Calculated properties

Calculations on Al(CH3)2F(ads) on RhAl(110) with Al/Rh termination with r²SCAN+rVV10//rev-vdW-DF2 (remark: the same calculation in rev-vdW-DF2 missed its lab check) yield an energy of adsorption (negative = exothermic) of -2.01 eV and a formation energy referenced to solid Al and gas-phase CH4, HF and H2 of -2.00 eV. Calculations on AlCl3 adsorbed on amorphous SiO2 with 2.1 OSiMe3 and 2.1 OH per nm² (coverage 0.69 per nm², intact) with RPA+rSE@PBEsol//r²SCAN+rVV10 (remark: not checked against measurements; distant slab atoms move, so it may depend on the cell's size; one small patch, and a learned potential made the glass; counts from the monomer, though the vapour can be largely dimers; the surface is metastable, as it has a lower form) yield an adsorption energy, defined as E(adsorbate/surface) − E(surface) − E(free adsorbate) of -1.66 eV. With RPBE//rev-vdW-DF2, we obtain for MoOCl3 adsorbed on Mo(110) precovered with 5.3 Cl per nm² (1.12 nm² cell) (remark: the same calculation in rev-vdW-DF2 missed its lab check on clean surfaces; the layer rearranges into a higher form than its reference, and a lower one may exist; it may split as it lands) an energy of adsorption (negative = exothermic) of -1.33 eV. Calculations on SiCl4 adsorption on chlorinated rutile-phase TiO2(110) (2.6 Cl_t and 2.6 Cl_br per nm²) (coverage 0.87 per nm², intact) with HSE06-D3//r²SCAN+rVV10 (remark: not checked against measurements; depends on the slab's thickness) yield an adsorption energy, defined as E(adsorbate/surface) − E(surface) − E(free adsorbate) of -0.74 eV.